Calculated properties

fluorine incorporated in place of oxygen in a low-density amorphous InGaZnO4 network (mass density 5.24 g/cm³), on O site, pre-defect bond distances to Ga/In/In = 1.82/2.15/2.19 Å by DD-PBE0 (remark: a learned potential made the glass; not checked against measurements; one site in one model) → reaction energy of filling the O vacancy (negative if favourable) (from ½F2, charge 0 when empty and +1 when filled, Fermi level at the conduction band minimum) -4.37 eV, reaction energy of filling the O vacancy (negative if favourable) (from ½F2, charge +2 when empty and +1 when filled, Fermi level at the conduction band minimum) -6.24 eV